Computed values

## rhombohedral Ir4P4Te3S [R3]
r2SCAN0 results
enthalpy of mixing ΔH_mix from the P213 end members IrPTe and IrPS: 68.24 meV/atom